First-principles data

Within mTASK, the (110) surface plane of rock-salt SrPo (11.9 Å film) is found to have a computed direct gap Eg,dir of 2.994 eV.
Pt at the Cu position (PtCu) in CuC₂N₃ (space group Cmcm) (1 in 6) was studied in PBE0, where its computed largest energy gap near the Fermi level equals 1.584 eV and its computed gap between the highest occupied and lowest unoccupied levels equals 0.000 eV.
TaSi₇C₈ (space group Cm) was studied in DFT-PBEsol, where its average DOS within approximately ±0.4 eV of the Fermi level equals 0.168 states/eV per atom.
A two-dimensional crystal of Cr₂PdTe₆ (space group P3̄1m) (2 layers) was studied in r2SCAN+rVV10, where its energy of cleavage equals 0.48 J/m².